Simulation summary

[LAK on r2SCAN geometries] InGaZnO₄ (amorphous), O atom (bonded to 3 In; 3.21 Å from the defect) at an O vacancy (charge 0; the missing O was bonded to 2 In, 1 Ga and 1 Zn; nearest metals In at 1.9 Å, Zn at 2.0 Å, Ga at 2.0 Å, In at 2.1 Å and Zn at 3.3 Å) (remark: such values missed their lab check; a learned potential made the glass): ¹⁷O NMR quadrupolar coupling parameter C_Q = 4.06 MHz